Simulation summary

When single C atom on free-standing 1H-MoS2 (monolayer), two S vacancies, one per face, at the shortest possible distance is calculated with r2SCAN+rVV10 (remark: only between two bound sites, not for getting free), the ZPE correction to the penetration barrier, from the adsorbed state is -0.02 eV.

We ran r2SCAN+rVV10 on one B atom on free-standing monolayer h-BN with a six-atom pore (one ring) whose 6 edge atoms are each terminated by one H (remark: bonds of the sheet break open; a trap on the path costs more to leave; changing places with one of the sheet's atoms may be far easier) and found that its ZPE correction to the penetration barrier, from the adsorbed state is 0.01 eV.